DFT results

| Compound | Case | Method | Remark | Adsorption energy with surface reaction, referenced to the gas-phase molecule (exothermic negative) [eV] |
|---|---|---|---|---|
| Cl₂/α-Al₂O₃(0001) adsorption system, bare surface | coverage 0.73 per nm², reacted: split into Cl (on O) and Cl (on Al), 1 Cl-Cl bond opened | rev-vdW-DF2//r2SCAN+rVV10 | not checked against measurements; other products may be lower | -0.79 |
| EtSH adsorbed on bare wurtzite ZnO(10-10) | coverage 0.75 per nm², reacted: split into C2H5S (on Zn) and H (on O), 1 S-H bond opened | r2SCAN+rVV10 | not checked against measurements; other products may be lower | -1.74 |
| InMe3 adsorbed on bare CoSi2(111), ending in a Si-Co-Si trilayer | coverage 0.91 per nm², reacted: split into InCH3 (on Co and Si), CH3 (on Co and Si) and CH3 (on Si), 2 In-C bonds opened | r2SCAN+rVV10 | not checked against measurements; other products may be lower | -3.81 |
| otherwise bare GaN(101̄0) slab with adsorbed GaMe3 | coverage 1.01 per nm², reacted: split into GaCH3 (on Ga and N) and 2 × CH3 (on Ga), 2 Ga-C bonds opened | ωB97M-V//r2SCAN+rVV10 | not checked against measurements; other products may be lower | -2.76 |
| HF adsorbed on hydroxylated MgO(111), with 13.1 bridging OH per nm² | coverage 1.09 per nm², reacted: split into F (on Mg) and OH2 (with OH from the surface, unbound), 1 F-H bond opened | HSE06-D3//r2SCAN+rVV10 | not checked against measurements; other products may be lower | -1.48 |
| adsorbed NH₂ on Si(111):CH₃ with every surface Si site bearing one CH₃ | coverage 0.87 per nm², reacted: its N on 2 Si, inserted into a surface bond, and in the surface 1 Si-Si bond opened | r2SCAN+rVV10 | not checked against measurements; electrons probably enter the slab's conduction band, so it's sensitive to the cell and method; other products may be lower | -0.70 |
| Si₂H₆ on unpassivated RuAl(110) | coverage 1.00 per nm², reacted: split into 2 × SiH (on Ru) and 4 × H (on Ru), 4 Si-H and 1 Si-Si bonds opened | rev-vdW-DF2 | the same calculation in r2SCAN+rVV10 missed its lab check | -6.16 |
| adsorbed Cl₂ on the Si₀.₅Ge₀.₅(100)-2×1 surface with singly Cl-terminated dimers (one Cl per dimer atom) | coverage 0.82 per nm², reacted: split into 2 × Cl (on Si), 1 Cl-Cl bond opened | r2SCAN+rVV10 | not checked against measurements; one random arrangement of the alloy; other products may be lower | -1.87 |
| EtOH adsorbed on bare monoclinic HfO2(001) | coverage 0.95 per nm², reacted: split into C2H5O (on Hf) and H (on O), 1 O-H bond opened | ωB97M-V//r2SCAN+rVV10 | the surface is metastable, as it has a lower form; other products may be lower | -2.81 |
| benzaldehyde adsorbed on amorphous Si3N4 with 4.3 NH2 and 4.3 NH per nm² | coverage 0.86 per nm², reacted: its O on 1 Si, 1 of its C on 1 N, inserted into a surface bond, and in the surface 1 Si-N bond opened and 1 Si-N bond formed | rev-vdW-DF2//r2SCAN+rVV10 | not checked against measurements; one small patch, and a learned potential made the glass; the surface is metastable, as it has a lower form; other products may be lower | -1.25 |
| SiH2(NHtBu)2 adsorbed on bare Co(0001) | coverage 0.68 per nm², reacted: split into SiC8H21N2 (on Co) and H (on Co), 1 Si-H bond opened | rev-vdW-DF2 | the same calculation in r2SCAN+rVV10 missed its lab check; other products may be lower | -2.85 |
| SiCl₄/Ru(101̄0), clean surface | coverage 1.09 per nm², reacted: split into SiCl2 (on Ru) and 2 × Cl (on Ru), 2 Si-Cl bonds opened | vdW-DF2 | the same calculation in r2SCAN+rVV10 missed its lab check; other products may be lower | -2.87 |
| WF₆/a-SiO₂ (dried surface, strained exposed Si, 1.4 free OH nm⁻²) | coverage 0.69 per nm², reacted: split into WF5 (on O) and F (on Si), 1 W-F bond opened | RPBE-D3//r2SCAN+rVV10 | the same calculation in r2SCAN+rVV10 missed its lab check; one small patch, and a learned potential made the glass; the surface is metastable, as it has a lower form; other products may be lower | -3.19 |
| Cl₂/Mo(110), clean surface | coverage 0.89 per nm², reacted: split into 2 × Cl (on Mo), 1 Cl-Cl bond opened | vdW-DF2 | the same calculation in r2SCAN+rVV10 missed its lab check | -5.52 |
| WOCl₄ adsorbed at the bare (101) facet of anatase-phase TiO₂ | coverage 0.86 per nm², reacted: split into WOCl3 (on O and Ti) and Cl (on Ti), 1 W-Cl bond opened | ωB97M-V//r2SCAN+rVV10 | not checked against measurements; other products may be lower | -1.86 |
| EtCOOH adsorbed on bare NiSi(010), in the setting Pnma, whose b is the shortest axis | coverage 0.89 per nm², reacted: split into C3H5O (on Ni and Si) and OH (on Si), 1 C-O bond opened | vdW-DF2 | not checked against measurements; the thin slab distorts; the surface is metastable, as it has a lower form; other products may be lower | -2.22 |
| GeI4 adsorbed on bare Cu(111) | coverage 1.14 per nm², reacted: split into GeI (on Cu) and 3 × I (on Cu), 3 Ge-I bonds opened | rev-vdW-DF2 | the same calculation in r2SCAN+rVV10 missed its lab check | -4.67 |
| NF3 adsorbed on bare Ir(111) | coverage 0.98 per nm², reacted: split into NF (on Ir) and 2 × F (on Ir), 2 F-N bonds opened | rev-vdW-DF2 | the same calculation in r2SCAN+rVV10 missed its lab check; other products may be lower | -2.98 |
| HF adsorbed on AlN(0001) with OH on 3/4 of the top Al atoms and H₂O on the remaining 1/4 | coverage 1.00 per nm², reacted: split into F (unbound) and H (on O), 1 F-H bond opened | rev-vdW-DF2//r2SCAN+rVV10 | not checked against measurements; the slab has an unscreened polarization field; the surface is metastable, as it has a lower form; other products may be lower | -0.93 |
| AlMe3 adsorbed on bare β-Ga2O3(010) | coverage 0.73 per nm², reacted: split into AlC2H6 (on Ga and O) and CH3 (on Ga), 1 Al-C bond opened | ωB97M-V//r2SCAN+rVV10 | not checked against measurements; counts from the monomer, though the vapour can be largely dimers; the surface is metastable, as it has a lower form; other products may be lower | -4.86 |
| HCl adsorption on GaAs(110) bearing Ga–OH and As–H terminations, one per top atom | coverage 0.74 per nm², reacted: split into Cl (on Ga) and OH2 (with OH from the surface, unbound), 1 Cl-H bond opened | RPBE-D3//r2SCAN+rVV10 | not checked against measurements; the surface is metastable, as it has a lower form | -1.29 |
| SiMe3Cl adsorbed on bare cubic TaN(100), distorted | coverage 0.65 per nm², reacted: split into SiC3H9 (on Ta) and Cl (on Ta), 1 Si-Cl bond opened | r2SCAN+rVV10 | this method missed its lab check; the thin slab distorts; the surface is metastable, as it has a lower form; other products may be lower | -2.17 |
| GaMe3 adsorbed on fluorinated bixbyite In2O3(111), with 3.4 bridging F per nm² | coverage 0.56 per nm², reacted: split into GaC2H6 (on O) and CH3 (on O), 1 Ga-C bond opened | rev-vdW-DF2//r2SCAN+rVV10 | not checked against measurements; electrons probably enter the slab's conduction band, so it's sensitive to the cell and method; other products may be lower | -1.70 |
| SiBr₄/W(110), clean surface | coverage 0.88 per nm², reacted: split into SiBr (on W) and 3 × Br (on W), 3 Br-Si bonds opened | vdW-DF2 | the same calculation in r2SCAN+rVV10 missed its lab check | -4.68 |
| SiH₂Cl₂/Pd(111), clean surface | coverage 0.95 per nm², reacted: split into SiCl2 (on Pd) and 2 × H (on Pd), 2 Si-H bonds opened | rev-vdW-DF2 | the same calculation in r2SCAN+rVV10 missed its lab check | -3.00 |
| XeF2 adsorbed on Ge(100)-(2×1), with one H on each dimer atom | coverage 0.78 per nm², reacted: split into Xe (unbound) and 2 × F (on Ge), 2 Xe-F bonds opened | HSE06-D3//r2SCAN+rVV10 | not checked against measurements; other products may be lower | -5.26 |
| ClF₃/r-SnO₂(110) (clean) | coverage 0.78 per nm², reacted: split into FCl (on O) and 2 × F (on Sn), 2 Cl-F bonds opened | r2SCAN+rVV10 | not checked against measurements; depends on the slab's thickness; other products may be lower | -4.38 |
| SiMe3(OMe) adsorbed on bare RuO2(110) | coverage 0.85 per nm², reacted: split into SiC3H9 (on O) and CH3O (on Ru), 1 Si-O bond opened | r2SCAN+rVV10 | this method missed its lab check; the slab's magnetism is unchecked; the slab's magnetism is probably much exaggerated; other products may be lower | -2.37 |
| HCl/Ti(0001), clean surface | coverage 0.84 per nm², reacted: split into Cl (on Ti) and H (on Ti), 1 Cl-H bond opened | r2SCAN+rVV10 | this method missed its lab check; the slab's magnetism is unchecked; the slab's magnetism is probably much exaggerated | -4.15 |
| SiMeCl3 adsorbed on bare NiAl(110) | coverage 1.08 per nm², reacted: split into SiCH3Cl2 (on Ni) and Cl (on Al and Ni), 1 Si-Cl bond opened | rev-vdW-DF2 | the same calculation in r2SCAN+rVV10 missed its lab check; other products may be lower | -1.31 |